First-principles data

CaInLi2 in Fm-3m, #225, constrained to the CaAu2In lattice / r²SCAN / density of states within about 0.2 eV of the Fermi level 0.608 states/eV per atom / mean Fermi velocity 4.385 10⁵ m/s / Drude plasma energy (mean over directions) 4.256 eV / resistivity times mean free path, ρλ (mean over directions) 14.06 10⁻¹⁶ Ω m²
Ru2V3W in P4/mmm, #123 / r²SCAN / resistivity from phonons at 300 K (in the basal plane) 60.28 μΩ cm / resistivity from phonons at 300 K (along c) 63.66 μΩ cm / electron-phonon coupling constant λ 1.131 / electrons' mean free path at 300 K 3.165 nm
BCaCu2Zn2 in P4/mmm, #123, constrained to the CaRu2Zn2B lattice / r²SCAN / computed band gap 0.00 eV
ZrNbRu2 in P4/mmm / r2SCAN+SOC / density of states within about 0.2 eV of the Fermi level 0.869 states/eV per atom / mean Fermi velocity 3.407 10⁵ m/s
As4BeCdGe2 in I-4, #82, [001] axis strained by +2%, remaining dimensions unchanged / PBEsol / lowest optical phonon at the zone centre (negative if imaginary) 65.56 cm⁻¹
Ge2PbSi2Sn in P-1, #2 / MACE-MPA-0 (machine-learned potential) / bulk modulus 49 GPa
In2SbScTe6 in Pm, #6 / rVV10 / lowest optical phonon at the zone centre (negative if imaginary) 20.41 cm⁻¹
AgAsCaSr in F-43m, #216 / B3PW91 / computed band gap 0.52 eV
stannite Cu2HgSnTe4 / PBEsol+D3(BJ) (remark: doubtful: it includes the strain energy of another functional's geometry) / energy of formation -0.02 eV/atom
Cr3Sb8W in P422, #89 / PBEsol / energy of formation 0.15 eV/atom
CdCl3Rb in P63/mmc, #194, biaxially strained by -0.75% in the (10-10) plane / r²SCAN (remark: without LO-TO splitting) / top optical phonon 263 cm-1
F6HHfIn in P1, #1 / HSE06 / energy of formation -2.92 eV/atom
InSbTe3 in R3m, #160 / HSE06+D3(BJ) / computed smallest direct gap 0.879 eV
Ba2BiKO5 in Immm, #71 / HSE06 / computed smallest direct gap 2.974 eV
AlBN2 in P3m1, #156, shear strain of +4.5% between the [11-20] and [1-100] directions / r²SCAN / energy relative to the unstrained cell 6.723 meV/atom / shear stress 5.550 GPa
Co2MgSi2Sr in P-3m1, #164 / HSEsol / computed band gap 0.00 eV
CNTiV in P2/m, #10 / PET-OMat-S (machine-learned potential) / volume 9.4 Å³/atom
AgAsCa in P63mc, #186 / r2SCAN+D3(BJ) / computed smallest direct gap 0.216 eV
PS2Sb3Se4 in Cm, #8 / r2SCAN+D3(BJ) (remark: doubtful: it relaxed to a cell whose proportions differ from the given one's by over 8%) / highest zone-centre vibration of the computed cell 467.7 cm⁻¹
AgCl4Li3 in R3m, #160, biaxially strained by +2% in the (0001) plane / r²SCAN / lowest optical phonon at the zone centre (negative if imaginary) 22.40 cm⁻¹ / mean electronic relative permittivity 2.640 / long-wavelength refractive index (mean over directions) 1.625 / birefringence (extraordinary less ordinary index) -0.003
La4Mg3Ga in R-3m, -1.5% uniaxial strain along [1-100] / r²SCAN / volume 29.8 Å³/atom
Ta2PdSb3 in P-4m2 / r²SCAN (remark: without LO-TO splitting) / top optical phonon 197 cm-1
MgO3Si in R3c, #161 / r²SCAN / lattice constant a 4.825 Å / lattice constant c 12.43 Å / density 3.991 g/cm³ / mean distance to the nearest neighbour 1.804 Å / shortest distance from Si to its first shell of neighbours 1.756 Å / longest distance from Si to its first shell of neighbours 1.860 Å; vs experiment: MgO3Si (enstatite, Pbca): density = 3.2 g/cm³ (298 K)
NiPtS4 in C2/m, #12 / SCAN+rVV10 / density of states within about 0.2 eV of the Fermi level 0.261 states/eV per atom